DFT results

SnS-type monolayer SnS, at -2% strain along the armchair axis with the other axis held, uniform polarization reversal at fixed lattice, at the transition state / r2SCAN+rVV10 (remark: not checked against measurements) / shortest tin–sulfur distance for 5-coordinate tin 2.55 Å / distance from 5-coordinate Sn to its farthest S neighbor 3.16 Å